Calculated properties

intermediate in the aqueous oxidation of the Ge-H bond of Ge(GeH3)(OH)2-H (a cluster model of germanium) by H2O2, 3 further explicit waters, etchant at 1 mol/L, multistep oxidation; at this point: adduct
functional: ωB97M-V/SMD//B3LYP-D4
Wiberg bond order between the central Ge and the leaving H: 0.90
partial charge on the central Ge from IAO population analysis: 1.02 e
IAO charge on the leaving H: -0.12 e